First-principles data

NiAs-type MoN (P63/mmc) | r2SCAN | theoretical band-gap energy: 0.00 eV [experiment: MoN (hexagonal, ordered, P63mc): band gap = 0 eV (a metal, no gap)]
Ti5AuIn2 (I4/mmm) | r2SCAN | theoretical band-gap energy: 0.00 eV
orthorhombic SrCeCuSe₂S (Cmcm) | r²SCAN+rVV10 | theoretical band-gap energy: 0.41 eV
RbKNa2S2 (P4mm) | HSE06 | theoretical band-gap energy: 3.50 eV
triclinic MgCrO₄·5H₂O (P-1) | HSE06 | theoretical band-gap energy: 4.56 eV
GdI2Cl (C2/m) | HSE06 | theoretical band-gap energy: 3.75 eV
orthorhombic Y₄GaS₂ (Cmcm) | r2SCAN | theoretical band-gap energy: 0.00 eV
rhombohedral MgMnF₆ (R-3) | GW (G₀W₀@r²SCAN) | theoretical band-gap energy: 6.46 eV
hexagonal Ho₃CuSiSe₇ (P6₃) | HSE06 (remark: 4f levels left out) | theoretical band-gap energy: 2.51 eV
CsK2CrF6 (P21/c) | HSE06 | theoretical band-gap energy: 5.99 eV
orthorhombic Ca₅Ge₂As₆ (Pbam) | HSE06 | theoretical band-gap energy: 0.00 eV
tetragonal TbLuCu₂O₂Se₂ (P4mm) | HSE06 (remark: 4f levels left out) | theoretical band-gap energy: 2.28 eV